Calculations on the (001) surface of W2MoSi6 (C222) (6.6 Å film) with GGA-PBEsol (remark: doubtful: it includes the strain energy of another functional's geometry) yield a surface energy of 2.3 J/m2.
Calculations on AlPb(100) surface (C2/m) (10.6-Å-thick slab) with MACE-MPA-0 (machine-learned potential) yield a surface energy of 0.4 J/m2.
With MACE-MPA-0 (machine-learned potential), we obtain for LaAgOS(100) surface (P4/nmm) (12.3-Å-thick slab) a surface energy of 0.8 J/m2.
Calculations on TiTaSi2(11-20) surface (P-6m2) (8.7-Å-thick slab) with PET-OMAD-S (machine-learned potential) yield a surface energy of 1.9 J/m2.